First-principles data

Q: What does r2SCAN meta-GGA give for Pd8Zn2In (Immm)?
A: The imaginary part of the dielectric constant due to interband transitions at 0.5 eV is 73, the imaginary part of the dielectric constant due to interband transitions at 0.75 eV is 48, the imaginary part of the dielectric constant due to interband transitions at 1 eV is 34, the imaginary part of the dielectric constant due to interband transitions at 1.25 eV is 30, the imaginary part of the dielectric constant due to interband transitions at 1.5 eV is 27 and the imaginary part of the dielectric constant due to interband transitions at 2 eV is 20.

Task: estimate the r2SCAN meta-GGA result for Y4C3 (I-43d).
Answer: mean Bader atomic volume of yttrium 15.0 Å^3 and mean Bader atomic volume of carbon 20.7 Å^3

Task: estimate the r2SCAN meta-GGA result for Al16Pt7Ti6 (Fm-3m).
Answer: D(EF) 0.32 per eV per atom

Q: What does HSE06 hybrid DFT give for Np2OCl8 (Immm)?
A: The computed lowest direct bandgap is 2.84 eV.

Task: estimate the r2SCAN meta-GGA result for Rb4U5O16Cl2 (P21/c).
Answer: minimum U–O interatomic distance 1.82 angstrom, minimum U–Cl interatomic distance 2.71 angstrom and minimum Rb–O interatomic distance 2.77 angstrom

Q: What does r2SCAN meta-GGA give for Ba6Cu9O20Y3 (P-1)?
A: The formation energy from the elements is -2.08 eV per atom.

Task: estimate the r2SCAN meta-GGA result for Ba2Pd3Si5 (Ibam).
Answer: real permittivity ε′ at 633 nm -3.2 and ε″(633 nm) 13

Q: What does r2SCAN meta-GGA give for Sc2Ni2Ga (Immm)?
A: The reflectance at a wavelength of 450 nm is 49 %, the reflectance at a wavelength of 550 nm is 49 %, the reflectance at a wavelength of 633 nm is 51 % and the reflectance at a wavelength of 650 nm is 53 %.

Task: estimate the r2SCAN meta-GGA result for ordered Hf0.75Ti0.25Pd3 (P4/mmm).
Answer: minimum Pd–Pd interatomic distance 2.77 angstrom, minimum Ti–Pd interatomic distance 2.77 angstrom and minimum Hf–Pd interatomic distance 2.79 angstrom

Q: What does r2SCAN meta-GGA give for Co2Fe5 (I4/mmm)?
A: The average partial charge on iron by Bader partitioning is 0.11 e and the average partial charge on cobalt by Bader partitioning is -0.26 e.

Task: estimate the r2SCAN meta-GGA result for ordered CaIn0.2Ga0.8 (P4/mmm).
Answer: G-modulus 27.8 GPa, tensile modulus 68.0 GPa, Poisson's ratio 0.22, crystallographic density Dx 3.93 g/cm³, bulk modulus of elasticity 41.0 GPa and elastic anisotropy (universal index) 1.9

Task: estimate the r2SCAN meta-GGA result for Ge3MoY (P63/mmc).
Answer: average partial charge on yttrium by Bader partitioning 1.75 e, average partial charge on molybdenum by Bader partitioning 0.35 e and average partial charge on germanium by Bader partitioning -0.70 e